Calculated properties

ordered Cs0.5K0.5VF4 (P4/nmm, tetragonal) by PBE+U -> maximum spin magnetic moment on a single atom 1.890 μ_B
delta-H3AlO3, +2% biaxial (001) strain at constant perpendicular cell length by PBE -> electron band mass 0.41 mₑ
Sn2BiTaO6 (R-3, rhombohedral) by LAK -> orientationally averaged effective hole mass (harmonic average) 0.605 mₑ
ordered GaSe0.75S0.25 (P3m1, trigonal) by rSCAN -> computed lowest direct band-gap energy E_dir 1.299 eV
HfRuCrN3 (I4mm) by PBEsol -> total magnetic moment per atom 0.40 μB/atom
ordered In2S1.5Te1.5 (Cm, monoclinic) by PBE+D3(BJ) -> shortest S nearest-neighbour distance 2.472 angstrom, longest center-to-vertex distance in the S coordination polyhedron 2.714 angstrom
Bi3Te2Se (P3m1, trigonal), (0001) plane strained biaxially by +0.5% by PBE+D3(BJ) -> volume 32.2 A^3/atom
Sr2ZrSnO6 (P4/m, tetragonal) by MACE-MPA-0+D3(BJ) (machine-learned potential) -> formation energy per atom -2.99 eV per atom
Co3NiSiSn (P3m1) by PBE -> total magnetic moment per atom 0.30 μB/atom
CoAl (P213, cubic), ε = +1% along [001], all other strain components zero by PBE -> DOS within ~0.2 eV of EF 0.805 states/eV per atom, energy relative to the unstrained structure 1.193 meV/atom, uniaxial stress (+ tensile, − compressive) 2.911 GPa
ordered In0.25Ga0.5Al0.25Sb (P1, triclinic), ordered, space group P1, 67% unlike pairs by r2SCAN -> volume 30.6 A^3/atom
hcp Ag (P63/mmc, hexagonal) by GFN1-xTB (tight binding) -> lowest optical-branch frequency at the BZ center (negative for an imaginary mode) 65.74 cm^-1